Simulation summary

Within r²SCAN+rVV10, Ca1 Cl8 Cs6 in R-3, #148 is found to have a distance to the next valence band of 0.00 eV.
Within r²SCAN+rVV10, Br2 Ca1 Cl1 Na1 in Cmcm, #63 is found to have a distance to the next valence band of 0.17 eV.
Cl5 Na1 Rb1 Sc1 in C2/c, #15 was studied in r²SCAN+rVV10, where its distance to the next valence band equals 0.01 eV.
Within DFT (r2SCAN), CsScF4 in Pmmn is found to have a distance to the next valence band of 0.00 eV.